Relaxed structures from a DFT study of these cases:
- an antiparallel bilayer of MgI2 in AbC AcB stacking; sites lettered from the bottom, anions in capitals
- an antiparallel bilayer of MgI2 midway between AbC AcB and AbC BaC stacking; sites lettered from the bottom, anions in capitals
- an antiparallel bilayer of MgI2 in AbC CbA stacking; sites lettered from the bottom, anions in capitals
- an antiparallel bilayer of MgI2 sliding from AbC AcB to AbC BaC stacking; sites lettered from the bottom, anions in capitals
- an antiparallel bilayer of MgI2 with its upper layer shifted 1/6 of the cell's long diagonal from AbC CbA stacking; sites lettered from the bottom, anions in capitals
- an antiparallel bilayer of MgI2 with its upper layer shifted 5/12 of the cell's long diagonal from AbC CbA stacking; sites lettered from the bottom, anions in capitals

They can include metastable forms, forms that only their symmetry keeps from distorting, and reference structures, such as a clean host or a free molecule. Many lattices were held, and may come from another functional.

A free-standing sheet (4 I and 2 Mg atoms), relaxed in r2SCAN+rVV10:
6
Lattice="3.5967 -2.0765 0 3.5967 2.0765 0 0 0 24" pbc="T T F"
I 0 0 6.535
Mg 2.398 0 8.203
I 4.796 0 9.872
I 4.796 0 14.128
Mg 2.398 0 15.797
I 0 0 17.465

A free-standing sheet (4 I and 2 Mg atoms), relaxed in r2SCAN+rVV10 with the layers' lateral shift held:
6
Lattice="3.5967 -2.0765 0 3.5967 2.0765 0 0 0 24" pbc="T T F"
I 0.009 0 6.665
Mg 2.402 0 8.333
I 4.783 0 10.004
I 6.006 0 13.996
Mg 3.593 0 15.667
I 1.191 0 17.335

A free-standing sheet (4 I and 2 Mg atoms), relaxed in r2SCAN+rVV10:
6
Lattice="3.5967 -2.0765 0 3.5967 2.0765 0 0 0 24" pbc="T T F"
I 0 0 6.875
Mg 2.398 0 8.543
I 4.796 0 10.211
I 0 0 13.788
Mg 4.796 0 15.457
I 2.398 0 17.125

A free-standing sheet (4 I and 2 Mg atoms), relaxed in r2SCAN+rVV10 with the layers' lateral shift held:
6
Lattice="3.5967 -2.0765 0 3.5967 2.0765 0 0 0 24" pbc="T T F"
I 7.188 0 6.828
Mg 2.395 0 8.496
I 4.803 0 10.165
I 0.596 0 13.835
Mg 5.396 0 15.504
I 3 0 17.172

A free-standing sheet (4 I and 2 Mg atoms), relaxed in r2SCAN+rVV10 with the layers' lateral shift held:
6
Lattice="3.5967 -2.0765 0 3.5967 2.0765 0 0 0 24" pbc="T T F"
I 7.192 0 6.808
Mg 2.397 0 8.476
I 4.797 0 10.146
I 1.201 0 13.854
Mg 5.994 0 15.524
I 3.596 0 17.192

A free-standing sheet (2 I and 1 Mg atoms), relaxed in r2SCAN+rVV10:
3
Lattice="3.5715 -2.0765 0 3.5715 2.0765 0 0 0 18" pbc="T T F"
I 0 0 7.327
Mg 2.381 0 9
I 4.762 0 10.673

A free-standing sheet (2 I and 1 Mg atoms), relaxed in r2SCAN+rVV10:
3
Lattice="3.6218 -2.0765 0 3.6218 2.0765 0 0 0 18" pbc="T T F"
I 0 0 7.336
Mg 2.415 0 9
I 4.829 0 10.664

A free-standing sheet (4 I and 2 Mg atoms), relaxed in rev-vdW-DF2:
6
Lattice="3.5973 -2.0769 0 3.5973 2.0769 0 0 0 24" pbc="T T F"
I 0 0 6.557
Mg 2.398 0 8.235
I 4.796 0 9.915
I 4.796 0 14.085
Mg 2.398 0 15.765
I 0 0 17.443

A free-standing sheet (4 I and 2 Mg atoms), relaxed in rev-vdW-DF2 with the layers' lateral shift held:
6
Lattice="3.5973 -2.0769 0 3.5973 2.0769 0 0 0 24" pbc="T T F"
I 0.011 0 6.693
Mg 2.403 0 8.371
I 4.781 0 10.051
I 6.009 0 13.949
Mg 3.593 0 15.629
I 1.189 0 17.307

A free-standing sheet (4 I and 2 Mg atoms), relaxed in rev-vdW-DF2:
6
Lattice="3.5973 -2.0769 0 3.5973 2.0769 0 0 0 24" pbc="T T F"
I 0 0 6.888
Mg 2.398 0 8.566
I 4.796 0 10.245
I 0 0 13.754
Mg 4.796 0 15.435
I 2.398 0 17.112

A free-standing sheet (4 I and 2 Mg atoms), relaxed in rev-vdW-DF2 with the layers' lateral shift held:
6
Lattice="3.5973 -2.0769 0 3.5973 2.0769 0 0 0 24" pbc="T T F"
I 7.189 0 6.856
Mg 2.396 0 8.534
I 4.804 0 10.213
I 0.596 0 13.786
Mg 5.397 0 15.466
I 3.001 0 17.144

A free-standing sheet (4 I and 2 Mg atoms), relaxed in rev-vdW-DF2 with the layers' lateral shift held:
6
Lattice="3.5973 -2.0769 0 3.5973 2.0769 0 0 0 24" pbc="T T F"
I 7.193 0 6.826
Mg 2.398 0 8.503
I 4.798 0 10.183
I 1.201 0 13.817
Mg 5.995 0 15.497
I 3.596 0 17.174

A free-standing sheet (2 I and 1 Mg atoms), relaxed in rev-vdW-DF2:
3
Lattice="3.5721 -2.0769 0 3.5721 2.0769 0 0 0 18" pbc="T T F"
I 7.144 0 7.317
Mg 2.381 0 9
I 4.764 0 10.683

A free-standing sheet (2 I and 1 Mg atoms), relaxed in rev-vdW-DF2:
3
Lattice="3.6225 -2.0769 0 3.6225 2.0769 0 0 0 18" pbc="T T F"
I 0.001 0 7.327
Mg 2.415 0 9
I 4.829 0 10.673

A free-standing sheet (4 I and 2 Mg atoms), relaxed in optB86b-vdW:
6
Lattice="3.5905 -2.073 0 3.5905 2.073 0 0 0 24" pbc="T T F"
I 0 0 6.559
Mg 2.394 0 8.239
I 4.787 0 9.921
I 4.787 0 14.079
Mg 2.394 0 15.761
I 0 0 17.441

A free-standing sheet (4 I and 2 Mg atoms), relaxed in optB86b-vdW with the layers' lateral shift held:
6
Lattice="3.5905 -2.073 0 3.5905 2.073 0 0 0 24" pbc="T T F"
I 0.011 0 6.693
Mg 2.398 0 8.372
I 4.771 0 10.054
I 5.998 0 13.946
Mg 3.586 0 15.628
I 1.187 0 17.307

A free-standing sheet (4 I and 2 Mg atoms), relaxed in optB86b-vdW:
6
Lattice="3.5905 -2.073 0 3.5905 2.073 0 0 0 24" pbc="T T F"
I 0 0 6.883
Mg 2.394 0 8.563
I 4.787 0 10.244
I 0 0 13.756
Mg 4.787 0 15.438
I 2.394 0 17.117

A free-standing sheet (4 I and 2 Mg atoms), relaxed in optB86b-vdW with the layers' lateral shift held:
6
Lattice="3.5905 -2.073 0 3.5905 2.073 0 0 0 24" pbc="T T F"
I 7.176 0 6.852
Mg 2.391 0 8.531
I 4.795 0 10.212
I 0.594 0 13.787
Mg 5.387 0 15.469
I 2.995 0 17.148

A free-standing sheet (4 I and 2 Mg atoms), relaxed in optB86b-vdW with the layers' lateral shift held:
6
Lattice="3.5905 -2.073 0 3.5905 2.073 0 0 0 24" pbc="T T F"
I 7.18 0 6.822
Mg 2.393 0 8.502
I 4.789 0 10.183
I 1.199 0 13.817
Mg 5.984 0 15.498
I 3.589 0 17.178

A free-standing sheet (2 I and 1 Mg atoms), relaxed in optB86b-vdW:
3
Lattice="3.5654 -2.073 0 3.5654 2.073 0 0 0 18" pbc="T T F"
I 7.13 0 7.315
Mg 2.377 0 9
I 4.755 0 10.685

A free-standing sheet (2 I and 1 Mg atoms), relaxed in optB86b-vdW:
3
Lattice="3.6156 -2.073 0 3.6156 2.073 0 0 0 18" pbc="T T F"
I 0.001 0 7.325
Mg 2.41 0 9
I 4.82 0 10.675

A free-standing sheet (4 I and 2 Mg atoms), relaxed in LDA:
6
Lattice="3.5263 -2.0359 0 3.5263 2.0359 0 0 0 24" pbc="T T F"
I 0 0 6.625
Mg 2.351 0 8.284
I 4.702 0 9.946
I 4.702 0 14.054
Mg 2.351 0 15.716
I 0 0 17.375

A free-standing sheet (4 I and 2 Mg atoms), relaxed in LDA with the layers' lateral shift held:
6
Lattice="3.5263 -2.0359 0 3.5263 2.0359 0 0 0 24" pbc="T T F"
I 0.007 0 6.765
Mg 2.354 0 8.424
I 4.692 0 10.086
I 5.886 0 13.914
Mg 3.523 0 15.576
I 1.169 0 17.235

A free-standing sheet (4 I and 2 Mg atoms), relaxed in LDA:
6
Lattice="3.5263 -2.0359 0 3.5263 2.0359 0 0 0 24" pbc="T T F"
I 0 0 6.985
Mg 2.351 0 8.644
I 4.702 0 10.307
I 0 0 13.693
Mg 4.702 0 15.356
I 2.351 0 17.014

A free-standing sheet (4 I and 2 Mg atoms), relaxed in LDA with the layers' lateral shift held:
6
Lattice="3.5263 -2.0359 0 3.5263 2.0359 0 0 0 24" pbc="T T F"
I 7.048 0 6.947
Mg 2.349 0 8.606
I 4.708 0 10.269
I 0.585 0 13.731
Mg 5.29 0 15.394
I 2.941 0 17.053

A free-standing sheet (4 I and 2 Mg atoms), relaxed in LDA with the layers' lateral shift held:
6
Lattice="3.5263 -2.0359 0 3.5263 2.0359 0 0 0 24" pbc="T T F"
I 7.051 0 6.916
Mg 2.35 0 8.575
I 4.704 0 10.237
I 1.177 0 13.763
Mg 5.877 0 15.425
I 3.525 0 17.084

A free-standing sheet (2 I and 1 Mg atoms), relaxed in LDA:
3
Lattice="3.5016 -2.0359 0 3.5016 2.0359 0 0 0 18" pbc="T T F"
I 7.002 0 7.335
Mg 2.334 0 9
I 4.67 0 10.665

A free-standing sheet (2 I and 1 Mg atoms), relaxed in LDA:
3
Lattice="3.551 -2.0359 0 3.551 2.0359 0 0 0 18" pbc="T T F"
I 0.001 0 7.346
Mg 2.367 0 9
I 4.734 0 10.654

A free-standing sheet (4 I and 2 Mg atoms), relaxed in r2SCAN+rVV10 with the layers' lateral shift held:
6
Lattice="3.5967 -2.0765 0 3.5967 2.0765 0 0 0 24" pbc="T T F"
I 3.596 2.068 6.742
Mg 2.397 -0.003 8.41
I 4.797 0.012 10.08
I 1.201 0.507 13.92
Mg 5.994 0.523 15.59
I 3.596 0.527 17.258
